Calculated properties

A Si-on-Ga substitution adjacent to an Al-on-Ga substitution in InGaZnO4 (P2/m) (ordered rows of Ga and Zn, defect charge +1, C1 (pseudo-Cs) symmetry) was studied in DFT (r2SCAN), where its mean distance from Si to 4 O neighbours (for the defect's Si) equals 1.657 Å, its mean distance from Al to 4 O neighbours (for the defect's Al) equals 1.787 Å and its net spin moment equals 0 μB.

Ir on Si's site in α-quartz SiO2 (P3221) (charge -3, spin 1, about C1 symmetry, nucleus: O with 1 Si at 1.69 Å and 1 Ir at 1.91 Å, part of the defect, 1.91 Å from the atom with the most spin) was studied in DD-PBE0 on HSE06 geometries (remark: the ground state is unsure), where its isotropic ¹⁷O hyperfine coupling a equals -9.83 MHz, its axial ¹⁷O hyperfine coupling b (A∥ = a + 2b) equals -13.1 MHz and its net spin on the atom (in its Voronoi cell) equals 0.164 electrons.